DFT results

Ba3Ge4 (Immm), (100) surface, 4.2 Å film by DFT (r2SCAN) => surface energy 0.54 J/m²